RPBE harmonic vibrations gives Pt3Sn on Pt(111) with an interlayer of Ru (T = 100 °C, strain = −1.2%) a stretching frequency ν(C–O) for top-site CO of 2056 1/cm.